Computed values

r2SCAN ΔSCF on r2SCAN+rVV10 geometries predicts that a surface Ti atom (bonded to 5 O, and to S of the adsorbate; 0.8 Å below the adsorbate-free surface's top heavy atom) beside intact adsorbed BuSH on bare, unpassivated (101) surface of the anatase polymorph of TiO₂ (surface concentration Γ = 0.86 nm⁻²) (remark: its lab check passed, but had no case like this; less sure for a transition metal in a compound) has a core-level Ti 2p3/2 binding-energy shift (relative to the substrate's own line) of -0.15 eV, an initial-state part of the Ti 2p3/2 shift (relative to the substrate's own line) of -0.24 eV and a final-state (screening) part of the Ti 2p3/2 shift (relative to the substrate's own line) of 0.09 eV.

r2SCAN ΔSCF on r2SCAN+rVV10 geometries gives a surface Ti atom (bonded to 5 N, and to Cl of the adsorbate; level with the adsorbate-free surface's top heavy atom; one of 5 alike) beside the adsorbed product of the step WCl5 → WCl4* + Cl* on clean (100)-oriented TiN surface (surface concentration Γ = 0.86 nm⁻²) (remark: its lab check passed, but had no case like this; may be in another magnetic state; the product may have lower forms) a core-level Ti 2p3/2 binding-energy shift (relative to the substrate's own line) of 0.12 eV, an initial-state part of the Ti 2p3/2 shift (relative to the substrate's own line) of 0.32 eV and a final-state (screening) part of the Ti 2p3/2 shift (relative to the substrate's own line) of -0.20 eV.